Compound  Symmetry  Case  Method  Result
Lu2ScZn9  P-3m1  -  GGA-PBE  average DOS within approximately ±0.4 eV of the Fermi level 0.675 states/eV per atom
FeWN2  P-6m2  +1.5% shear strain between [11-20] and [0001]  GGA-PBEsol  average DOS within approximately ±0.4 eV of the Fermi level 0.552 states/eV per atom; largest atomic spin magnetic moment 2.391 Bohr magnetons; energy difference ΔE with respect to the unstrained lattice 0.193 meV per atom; shear stress 0.622 GPa
TaNbN2  Cm  -1% biaxial strain in the (010) plane  GGA-PBEsol  average DOS within approximately ±0.4 eV of the Fermi level 0.527 states/eV per atom; energy difference ΔE with respect to the unstrained lattice 2.586 meV per atom; average in-plane normal stress (+ tensile, − compressive) -2.753 GPa
B6N5As  Cm  -  DFT-LDA  average DOS within approximately ±0.4 eV of the Fermi level 0.107 states/eV per atom